At the r2SCAN+rVV10 level, ZnAlAsSe (space group Pmn21, #31) shows a computed bandgap energy of 2.14 eV.
According to HSE, calcite-type gallium borate has a computed bandgap energy of 6.26 eV.
At the HSE level, Bi3TaO8 (space group Pc, #7) shows a computed bandgap energy of 2.40 eV.
At the HSE level, K2AgSb (space group Cmcm) shows a computed bandgap energy of 1.69 eV.